First-principles data

BiNiO<sub>3</sub> (bismuth nickelate) (space group R3, #146); r²SCAN+U; total magnetic moment per atom 0.0 μ_B/atom
Zn3AlAsSe3 (space group C2221); r²SCAN; total magnetic moment per atom 0.0 μ_B/atom
LaC9 (space group C2/m); r²SCAN+rVV10; total magnetic moment per atom 0.0 μ_B/atom
LiBTeO<sub>5</sub> (space group Cc, #9); r²SCAN; total magnetic moment per atom 0.0 μ_B/atom
Ni<sub>6</sub>GeB<sub>2</sub> (space group Immm, #71); r²SCAN; total magnetic moment per atom 0.0 μ_B/atom
Ca<sub>2</sub>Gd<sub>4</sub>Al<sub>7</sub>Si<sub>3</sub>O<sub>23</sub>N (space group C2, #5); r²SCAN (remark: the magnetic order is undecided); total magnetic moment per atom 0.0 μ_B/atom
BaLaBiZnO<sub>6</sub> (space group Pc, #7); r²SCAN; total magnetic moment per atom 0.0 μ_B/atom
KSc<sub>2</sub>HfTaN<sub>5</sub> (space group R3m, #160); r²SCAN+rVV10; total magnetic moment per atom 0.0 μ_B/atom
Y7BiCu16O32 (space group P2); HSE; total magnetic moment per atom 0.0 μ_B/atom
Ba<sub>4</sub>Cu<sub>2</sub>OSe<sub>2</sub>F<sub>4</sub> (space group P-4m2, #115); r²SCAN; total magnetic moment per atom 0.0 μ_B/atom
Mn<sub>5</sub>GeB<sub>2</sub> (space group I4/mcm, #140); r²SCAN; total magnetic moment per atom 1.3 μ_B/atom
Mo<sub>2</sub>InB<sub>2</sub> (space group I-4m2, #119); r²SCAN; total magnetic moment per atom 0.0 μ_B/atom
Sc<sub>4</sub>Rh<sub>3</sub>Sn (space group Amm2, #38); r²SCAN; total magnetic moment per atom 0.0 μ_B/atom
PbMg<sub>3</sub>Mo<sub>6</sub>O<sub>16</sub> (space group R-3m, #166); r²SCAN; total magnetic moment per atom 0.0 μ_B/atom
Hf<sub>3</sub>MoO<sub>9</sub> (space group P-1, #2); r²SCAN; total magnetic moment per atom 0.0 μ_B/atom
TaNbBC (space group Cmcm, #63); GGA-PBEsol; total magnetic moment per atom 0.0 μ_B/atom
ScTc<sub>4</sub>Ge<sub>2</sub> (space group Pnnm, #58); GGA-PBEsol; total magnetic moment per atom 0.0 μ_B/atom
Cu<sub>16</sub>ZnGa<sub>6</sub>ZrB<sub>8</sub>S<sub>32</sub> (space group I-4, #82); r²SCANh; total magnetic moment per atom 0.0 μ_B/atom
CuTi<sub>2</sub>O<sub>5</sub> (space group Cmcm, #63); r²SCAN+U (remark: the magnetic order is undecided); total magnetic moment per atom 0.1 μ_B/atom
KAsS<sub>2</sub> (space group R-3, #148); r²SCAN+rVV10; total magnetic moment per atom 0.0 μ_B/atom
Ba<sub>2</sub>Ag<sub>6</sub>As<sub>5</sub> (space group I4/mmm, #139); r²SCAN; total magnetic moment per atom 0.0 μ_B/atom
Nb<sub>4</sub>ZnC<sub>2</sub> (space group P6<sub>3</sub>/mmc, #194); r²SCAN; total magnetic moment per atom 0.0 μ_B/atom
Li<sub>17</sub>Th<sub>2</sub>Bi<sub>5</sub>Te<sub>5</sub> (space group P3m1, #156); r²SCAN+rVV10; total magnetic moment per atom 0.0 μ_B/atom
HfON (space group P-3m1, #164); r²SCAN; total magnetic moment per atom 0.0 μ_B/atom